{"compound": "m-ZrO2(-111) (hydroxylated, 4.5 bridging OH per nm²)", "system": "ordered monolayer of the silanetriol C4H12O3Si (O-H* + R-Si(OH)3 → O-Si(OH)2R* + H2O, R = butyl), molecular coverage 4.51 nm⁻², 2 per periodic cell", "method": "rev-vdW-DF2", "remark": "not checked against measurements; the silanes aren't cross-linked; includes a rearrangement of the surface", "grafting energy per molecule from the vapour onto the ungrafted surface (favourable when negative) [eV]": -1.33, "energy change per unit area on reaction of the gas with the uncoated surface (negative if energy is released) [eV/nm²]": -6.0}
{"compound": "bare tetragonal SrTiO3(001), TiO2-ended", "system": "ordered monolayer of the sulfonic acid C6H6O3S (R-SO3H → RSO3* + H*, R = phenyl, H* on a surface anion), molecular coverage 4.95 nm⁻², 3 per periodic cell", "method": "rev-vdW-DF2", "remark": "not checked against measurements", "grafting energy per molecule from the vapour onto the ungrafted surface (favourable when negative) [eV]": -2.14, "energy change per unit area on reaction of the gas with the uncoated surface (negative if energy is released) [eV/nm²]": -10.6}
{"compound": "adsorbate-free wurtzite-structure ZnO(10-10)", "system": "ordered monolayer of the carboxylic acid C7H5F9O2 (R-COOH → RCOO* + H*, R = 1H,1H,2H,2H-perfluorohexyl, H* on a surface anion), molecular coverage 2.39 nm⁻², 2 per periodic cell", "method": "BEEF-vdW on rev-vdW-DF2 geometries", "remark": "not checked against measurements", "grafting energy per molecule from the vapour onto the ungrafted surface (favourable when negative) [eV]": -2.65}
{"compound": "bare RuAl(110)", "system": "ordered monolayer of the thiol C6HF5S (R-SH → RS* + ½ H2, R = pentafluorophenyl), 3.19 molecules per nm², 2 per cell", "method": "rev-vdW-DF2", "remark": "not checked against measurements; r2SCAN+rVV10's magnetism here may be an artefact", "grafting energy per molecule from the vapour onto the ungrafted surface (favourable when negative) [eV]": -2.24, "energy change per unit area on reaction of the gas with the uncoated surface (negative if energy is released) [eV/nm²]": -7.1, "substrate work function before coating [eV]": 4.95}
{"compound": "bare Ag(111)", "system": "ordered monolayer of the carboxylic acid C7HF5O2 (R-COOH → RCOO* + ½ H2, R = pentafluorophenyl), 3.47 molecules per nm², 2 per cell", "method": "r2SCAN+rVV10 on rev-vdW-DF2 geometries", "remark": "not checked against measurements", "grafting energy per molecule from the vapour onto the ungrafted surface (favourable when negative) [eV]": -1.03, "substrate work function before coating [eV]": 4.53}
{"compound": "clean Al(111)", "system": "ordered monolayer of the thiol C11H24OS (R-SH → RS* + ½ H2, R = 11-hydroxyundecyl), molecular coverage 4.84 nm⁻², 1 per periodic cell", "method": "rev-vdW-DF2", "remark": "not checked against measurements; a thicker slab binds a little more weakly", "grafting energy per molecule from the vapour onto the ungrafted surface (favourable when negative) [eV]": -2.09, "energy change per unit area on reaction of the gas with the uncoated surface (negative if energy is released) [eV/nm²]": -10.1}
{"compound": "bare (10-10) surface of GaN", "system": "ordered monolayer of the carboxylic acid C8H8O2 (R-COOH → RCOO* + H*, R = benzyl, H* on a surface anion), molecular coverage 2.43 nm⁻², 2 per periodic cell", "method": "rev-vdW-DF2", "remark": "not checked against measurements", "grafting energy per molecule from the vapour onto the ungrafted surface (favourable when negative) [eV]": -3.88, "energy change per unit area on reaction of the gas with the uncoated surface (negative if energy is released) [eV/nm²]": -9.4}
{"compound": "clean W(110)", "system": "ordered monolayer of the carboxylic acid C12H24O3 (R-COOH → RCOO* + ½ H2, R = 11-hydroxyundecyl), molecular coverage 4.72 nm⁻², 1 per periodic cell", "method": "r2SCAN+rVV10 on rev-vdW-DF2 geometries", "remark": "not checked against measurements; a carboxylate has bent over, and binds through its carbon too", "grafting energy per molecule from the vapour onto the ungrafted surface (favourable when negative) [eV]": -3.31}